Computed values

At the HSE06 level, the complex formed by Ga-site Mg and the H interstitial in GaAs (charge -1, spin 1/2, about Cs symmetry, nucleus: H with 1 As at 1.71 Å and 1 Mg at 2.08 Å, part of the defect and with the most spin) (remark: this charge is never the stable one; not fully relaxed) shows a ¹H isotropic hyperfine coupling constant of 420 MHz, an axial component b of the ¹H hyperfine tensor (with A∥ = a + 2b) of -1.05 MHz, a site spin magnetisation (Voronoi-cell integration) of 0.234 electrons and a spin-up minus spin-down s occupation in the atom's PAW sphere of 0.109 electrons.
At the rev-vdW-DF2//r2SCAN+rVV10 level, the ligand transfer O* + COCl2 → O-COCl* + Cl*, which hands Cl to a top Al atom (originally bonded to 3 O) on bare amorphous Al2O3 (1.11 nm² cell) (remark: not checked against measurements; a higher saddle may lie on the way; one patch of a glass that a learned potential made; the ligand ends on another atom; the saddle covers only a later part of the step) shows an E(TS) − E(adsorbed state) of 0.52 eV and a TS energy relative to separated reactants of -0.78 eV.
At the transition-state theory on r2SCAN+rVV10 level, the reaction NH3 → NH2* + H* (dissociative adsorption) on clean (111) surface of Cu (0.88 nm² surface cell) (remark: this method missed its lab check on barriers) shows a log10 k_ads→TS (k in s⁻¹) at 400 °C of 2.0.
At the HISS level, a germanium vacancy (V_Ge) in the vicinity of the Ge(001)-HfO₂ interface (at a depth of 4.7 Å in the Ge from interface 1, between its upper (001) surface and HfO₂, site bound to 4 Ge) (remark: one site in one model; shallow levels aren't counted) shows a charge state of lowest formation energy with EF at the germanium valence band edge of 1 e and a q(EF = EC), Ge of -2 e.
At the r2SCAN + transition-state theory with a kT/h prefactor level, a C dangling bond (backed by three Si) near the interface of nitrided SiO2 on the polar faces of 4H-SiC (0.9 Å into the 4H-SiC from interface 2, the C face, (000-1), of 4H-SiC against nitrided SiO2, total charge 0, reaction: C-H + H′2 → C-H′ + HH′) (remark: one path at one site in one model; the same calculation in HSE06 missed its lab check) shows a log₁₀ of the forward reaction rate (s⁻¹) including zero-point energy at 125 °C of -16.6, a log₁₀ of the forward reaction rate (s⁻¹) including zero-point energy at 400 °C of -4.3, a zero-point-corrected log10 of the reverse reaction rate in s⁻¹ at 125 °C of -16.6 and a zero-point-corrected log10 of the reverse reaction rate in s⁻¹ at 400 °C of -4.3.
According to harmonic transition-state theory on r2SCAN+rVV10//rev-vdW-DF2, the reaction SiBr2Cl* → SiBr2* + Cl* on Sc/Si-terminated ScSi(010) (axes c < a < b) (remark: the same calculation in rev-vdW-DF2 missed its lab check on barriers; the barrier may be too low, as DFT didn't follow the whole path) has a decadic logarithm of the forward rate coefficient in s⁻¹ at 200 °C of 11.1, a decadic logarithm of the forward rate coefficient in s⁻¹ at 300 °C of 11.3, a decadic logarithm of the forward rate coefficient in s⁻¹ at 400 °C of 11.5 and a common logarithm of the rate constant of the back reaction in s⁻¹ per site, at 300 °C and unit coverages of -0.3.
According to r²SCAN, the complex formed by N-site F and Ga-site Sc in GaN (defect charge of +2) (remark: such values missed their lab check, which had only other elements) has an initial-state Ga 2p core-level binding-energy shift relative to the perfect crystal, averaged over 3 atoms 2.7 Å from the defect center of 1.60 eV and an initial-state ΔBE(Ga 2p) vs. defect-free crystal (single atom at r = 3.4 Å from defect center) of 0.68 eV.
At the r²SCAN level, a freestanding 1.11-nm-thick (001)-oriented thin film of NiSi [Pnma, No. 62] (16 atomic layers, Si termination top and bottom, bulk-truncated d12(Si–Ni) = 0.59 Å, ordered Cl adatoms (5.9 nm⁻²) on the top face only, 300 K, I ∥ [010]) (remark: not checked against measurements) shows a ballistic electrical conductance per unit width with a rigid -0.2 eV shift of the Fermi level of 7.63 G₀/nm, a ballistic electrical conductance per unit width with a rigid -0.1 eV shift of the Fermi level of 8.07 G₀/nm, a ballistic electrical conductance per unit width with a rigid +0.1 eV shift of the Fermi level of 7.83 G₀/nm and a ballistic electrical conductance per unit width with a rigid +0.2 eV shift of the Fermi level of 7.55 G₀/nm.
At the r2SCAN+rVV10 on r2SCAN geometries level, an Ba atom inserted into amorphous Si₂N₂O (cell average, taking the minimum-energy configuration from each cell) (remark: not checked against measurements; a learned potential made the glass; the guest binds to a flaw of the glass in some cells; a charge between them is left out, as it didn't stay on the guest) shows a transition level (2+/0) above Ev of 1.66 eV.
At the LAK on r2SCAN geometries level, an O atom (bonded to 3 Ga; 3.73 Å from the defect) at interstitial H (charge -1; as H on metal; nearest metals Ga at 1.6 Å, Ga at 2.0 Å, Ga at 3.1 Å, Ga at 3.6 Å and Ga at 3.6 Å) in amorphous Ga2O3 (remark: such values missed their lab check; a learned potential made the glass; usually not the lowest form at this charge) shows a ¹⁷O NMR quadrupolar coupling parameter C_Q of 5.98 MHz.
According to r2SCAN+rVV10, one NH3 molecule in amorphous phase of GeSe₂ (lowest-energy site in one cell, centered 2.79 Å from the nearest atom of the pristine glass, shortest contact N–Ge 1.99 Å) (remark: not checked against measurements; a learned potential made the glass; bonds of the glass change) has an energy of solution from the gas phase (negative if energetically favourable) of -1.08 eV and a ZPE correction to the solution energy of 0.12 eV.
According to HSE06, substitutional In on an Hf site near the amorphous HfO₂/amorphous InGa₃Zn₂O₈ interface (at a depth of 0.6 Å in amorphous HfO₂ from interface 2, 6-fold coordinated by O) (remark: one site in one model; a metastable level; this method missed its lab check) has a thermodynamic transition level ε(0/-1) relative to the valence band maximum of amorphous InGa₃Zn₂O₈ of 0.95 eV, an EC − Et (0/-1, a-InGa₃Zn₂O₈) of 1.91 eV, a thermodynamic transition level ε(0/-1) relative to the valence band maximum of amorphous HfO₂ of 0.88 eV and an EC − Et (0/-1, a-HfO₂) of 4.67 eV.
At the harmonic transition-state theory on rev-vdW-DF2 level, the reaction AlH(CH3)2* → AlH(CH3)* + CH3* on Al-terminated Al3Ti(110) precovered with 8.6 Br per nm² (1.4 nm² cell) (remark: this method missed its lab check on clean surfaces' barriers; the layer has a lower arrangement that the search missed; the barrier may be far too high, as the path may not begin at the reactant's lowest pose; the surface itself rearranges; counts from the reactant's rearranged layer; may include a further rebuilding of the surface; only an estimate, as no saddle converged) shows a log10 γ (reaction probability per gas-phase collision with the surface, no blocking by the layer, 300 °C) of -12.0.
According to r2SCAN+rVV10, the etch step (*Ge)(*GeH)2Ge(OH) + H2O(g) + H2O(g) → (*Ge)(*GeH)Ge(OH)2 + *GeH2 + H2O(g) (H2O breaking the Ge-Ge chain bond, with a second H2O as the proton's relay) on (110)-oriented germanium in which every top surface atom carries one H atom (1.36 nm² surface cell) has a Δμz per cell (TS − initial surface, z pointing out of the surface) of 0.28 e Å and a change in outward dipole moment per cell after the reaction step and removal of any gaseous product, relative to the surface before the step of 0.06 e Å.
According to one-shot HSE06 on r2SCAN+rVV10 orbitals and geometries, a free-standing (001) film of 6 cation layers cut from antipolar orthorhombic (Pbca) ZrO2 (indexed on a 10.1 × 5.3 × 5.1 Å cell, bare, doped with 1 Ti for Zr per 53 Å² cell, dopants in the middle layers) (remark: not checked against measurements; the k-mesh can miss a band edge) has an ionization energy of the surface with the higher vacuum level of 7.74 eV, an ionization energy (IE) on the side with the lower vacuum energy of 7.72 eV, an EA (higher-vacuum-level surface) of 2.90 eV, an EEA on the low-vacuum-level side of the slab of 2.87 eV and a theoretical band gap Eg (counting any surface states) of 4.84 eV.
According to r2SCAN with half a core hole, an O atom (of a hydroxyl; neighbours Zn at 2.00 Å (which has 5 O), Zn at 2.00 Å (4 O), Zn at 2.02 Å (4 O); H at 1.022 Å; 1.02 Å from the defect) at interstitial H (charge +1; as a hydroxyl; nearest metals Zn at 2.4 Å, Zn at 2.4 Å, Zn at 2.4 Å, Zn at 2.5 Å and Zn at 2.5 Å) in a-InZnO (In:Zn = 1:5) (1 eV broadening, energies calibrated against the measured ZnO peak) (remark: such values missed their lab check; a learned potential made the glass) has an oxygen K-edge photoabsorption onset (defined by σ reaching 0.25 Mb) of 533.67 eV, an O K-edge XAS centroid (528–548 eV) of 540.44 eV, a photon energy of the 1st of 2 absorption maxima at the oxygen K edge of 538.2 eV and an O K-edge absorption peak energy (2nd of 2 peaks) of 541.3 eV.